formula & space group & case & functional & remark & result \\
\hline
BaHfBi2 & R-3m, no. 166 & - & HSE06 hybrid DFT & - & electronic density of states near the Fermi level (within about 0.2 eV) 0.154 states/eV per atom; mean magnitude of the group velocity on the Fermi surface 6.038 10⁵ m/s; Voigt–Reuss–Hill shear modulus 26.47 GPa; VRH Young's modulus 67.05 GPa; c11 79.15 GPa; c12 24.38 GPa \\
Ti2PtPd & Cmmm & - & optB88-vdW & - & electronic density of states near the Fermi level (within about 0.2 eV) 1.165 states/eV per atom; mean magnitude of the group velocity on the Fermi surface 3.632 10⁵ m/s \\
Mg2AuN & R3m & - & HSE06 hybrid DFT & - & electronic density of states near the Fermi level (within about 0.2 eV) 0.111 states/eV per atom \\
BaSi2 & P6/mmm, no. 191 & - & PBEsol+SOC & - & electronic density of states near the Fermi level (within about 0.2 eV) 0.582 states/eV per atom \\
BaInPdCd & R3m, no. 160 & - & DFT (PBEsol) & - & electronic density of states near the Fermi level (within about 0.2 eV) 0.631 states/eV per atom; mean magnitude of the group velocity on the Fermi surface 4.397 10⁵ m/s; Voigt–Reuss–Hill shear modulus 19.20 GPa; VRH Young's modulus 50.45 GPa; c11 92.52 GPa; c12 53.17 GPa \\
SrPd & R-3m & - & vdW-DF-C09 & - & electronic density of states near the Fermi level (within about 0.2 eV) 0.764 states/eV per atom \\
ordered In0.5Ga0.5As0.5Sb0.5 & P4mm, no. 99 & biaxially strained by +0.75% in the (001) plane & r2SCAN meta-GGA & - & electronic density of states near the Fermi level (within about 0.2 eV) 0.345 states/eV per atom; mean magnitude of the group velocity on the Fermi surface 8.396 10⁵ m/s; orientationally averaged unscreened plasma frequency 5.345 eV; ħω_p,ab 6.389 eV; ωp ∥ c 2.019 eV; mean ρ0 × λ over crystal directions 16.66 10⁻¹⁶ Ω m² \\
Ni3Pb & Pm-3m, no. 221 & - & revTPSS & - & electronic density of states near the Fermi level (within about 0.2 eV) 0.688 states/eV per atom; mean magnitude of the group velocity on the Fermi surface 1.408 10⁵ m/s \\
LaPdSi & I41md, no. 109 & - & r2SCAN+SOC & - & electronic density of states near the Fermi level (within about 0.2 eV) 0.568 states/eV per atom \\
Sc2RuIr & P4/mmm, no. 123 & - & r2SCAN+SOC & doubtful & electronic density of states near the Fermi level (within about 0.2 eV) 0.432 states/eV per atom; mean magnitude of the group velocity on the Fermi surface 6.336 10⁵ m/s \\
Ti2ZnGe & I4/mmm, no. 139 & - & r2SCAN meta-GGA & - & electronic density of states near the Fermi level (within about 0.2 eV) 0.620 states/eV per atom; mean magnitude of the group velocity on the Fermi surface 3.801 10⁵ m/s; orientationally averaged unscreened plasma frequency 4.239 eV; ħω_p,ab 4.383 eV; ωp ∥ c 3.937 eV; mean ρ0 × λ over crystal directions 11.79 10⁻¹⁶ Ω m² \\
Ta5Ru & Cmmm, no. 65 & - & DFT-LDA & - & electronic density of states near the Fermi level (within about 0.2 eV) 0.804 states/eV per atom \\
3R-NbS2 & R3m, no. 160 & biaxially strained by -0.5% in the (0001) plane & r2SCAN+D3(BJ) & - & electronic density of states near the Fermi level (within about 0.2 eV) 0.902 states/eV per atom; mean magnitude of the group velocity on the Fermi surface 2.240 10⁵ m/s; strain energy Es 0.750 meV per atom; mean in-plane stress (negative in compression) -1.310 GPa \\
RuPt3 & Pm-3m, no. 221 & - & DFT-LDA & - & electronic density of states near the Fermi level (within about 0.2 eV) 1.448 states/eV per atom; mean magnitude of the group velocity on the Fermi surface 3.481 10⁵ m/s \\
Hf2CuPd & Fm-3m, no. 225 & - & r2SCAN meta-GGA & - & electronic density of states near the Fermi level (within about 0.2 eV) 0.974 states/eV per atom; mean magnitude of the group velocity on the Fermi surface 3.878 10⁵ m/s \\
MgTiAgIn & P4mm, no. 99 & - & HSE06 hybrid DFT & - & electronic density of states near the Fermi level (within about 0.2 eV) 0.455 states/eV per atom; mean magnitude of the group velocity on the Fermi surface 5.768 10⁵ m/s \\
Hf3NbCN3 & P3m1, no. 156 & in the Hf3ZrCN3 lattice & AM05 & - & electronic density of states near the Fermi level (within about 0.2 eV) 0.230 states/eV per atom \\
Y3Au2In & P4/mmm, no. 123 & (100) biaxial strain, ε∥ = +2%, ε⊥ = 0 & MS-B86bl & - & electronic density of states near the Fermi level (within about 0.2 eV) 0.588 states/eV per atom; strain energy Es 9.520 meV per atom; mean in-plane stress (negative in compression) 3.068 GPa \\
MnNi7 & Fm-3m, no. 225 & biaxially strained by -1.5% in the (001) plane & r2SCAN+rVV10 & - & electronic density of states near the Fermi level (within about 0.2 eV) 0.882 states/eV per atom; spin polarization near EF -68.26 %; largest local magnetic moment (spin contribution) 3.520 μB; strain energy Es 4.231 meV per atom; mean in-plane stress (negative in compression) -4.539 GPa \\
AlZr & P4/nmm, no. 129 & in the MgZr lattice & SCAN+rVV10 & - & electronic density of states near the Fermi level (within about 0.2 eV) 0.792 states/eV per atom; mean magnitude of the group velocity on the Fermi surface 3.143 10⁵ m/s \\
ZrNb5 & Cmmm & - & r2SCAN meta-GGA & - & electronic density of states near the Fermi level (within about 0.2 eV) 1.504 states/eV per atom; orientationally averaged unscreened plasma frequency 6.415 eV; mean ρ0 × λ over crystal directions 5.668 10⁻¹⁶ Ω m² \\
VSi2 & Cmcm, no. 63 & - & HSEsol & - & electronic density of states near the Fermi level (within about 0.2 eV) 0.293 states/eV per atom \\
ZrAuCl6 & P-1, no. 2 & (010) biaxial strain, ε∥ = -3%, ε⊥ = 0 & r2SCAN+D3(BJ) & - & electronic density of states near the Fermi level (within about 0.2 eV) 0.558 states/eV per atom; strain energy Es 12.85 meV per atom; mean in-plane stress (negative in compression) -2.962 GPa \\
CrSeTe & P3m1 & - & mBEEF & - & electronic density of states near the Fermi level (within about 0.2 eV) 0.413 states/eV per atom; mean magnitude of the group velocity on the Fermi surface 5.562 10⁵ m/s; spin polarization near EF 32.21 %; largest local magnetic moment (spin contribution) 3.037 μB \\
Hg4LaCd & P4/mmm, no. 123 & - & SCAN & - & electronic density of states near the Fermi level (within about 0.2 eV) 0.579 states/eV per atom \\
ZnNi2Cu3 & P6/mmm & - & DFT (PBEsol) & - & electronic density of states near the Fermi level (within about 0.2 eV) 0.492 states/eV per atom; Voigt–Reuss–Hill shear modulus 65.17 GPa; VRH Young's modulus 171.2 GPa; c11 244.2 GPa; c12 122.1 GPa; c13 84.99 GPa \\
Zr2Sb2S & I4/mmm & - & DFT (PBEsol) & - & electronic density of states near the Fermi level (within about 0.2 eV) 0.308 states/eV per atom \\
Ti2Sn & P63/mmc & - & LDA+SOC & doubtful & electronic density of states near the Fermi level (within about 0.2 eV) 0.628 states/eV per atom \\
CaAg2In & Fm-3m, no. 225 & at p = 1.5 GPa & HSE06 hybrid DFT & - & electronic density of states near the Fermi level (within about 0.2 eV) 0.368 states/eV per atom; mean magnitude of the group velocity on the Fermi surface 9.393 10⁵ m/s \\
Pt3Pd3GeSi2 & P-62m & - & DFT (PBEsol) & - & electronic density of states near the Fermi level (within about 0.2 eV) 0.186 states/eV per atom; Voigt–Reuss–Hill shear modulus 50.92 GPa; VRH Young's modulus 141.4 GPa; c11 272.4 GPa; c12 199.3 GPa; c13 187.1 GPa \\
Lu2PdAg & P4/mmm, no. 123 & +1.5% strain along [110], no Poisson relaxation & r2SCAN meta-GGA & doubtful & electronic density of states near the Fermi level (within about 0.2 eV) 0.538 states/eV per atom; mean magnitude of the group velocity on the Fermi surface 6.973 10⁵ m/s \\
Sc2VZnN & P4/mmm, no. 123 & - & N12 & - & electronic density of states near the Fermi level (within about 0.2 eV) 0.599 states/eV per atom; spin polarization near EF -7.67 %; largest local magnetic moment (spin contribution) 0.937 μB \\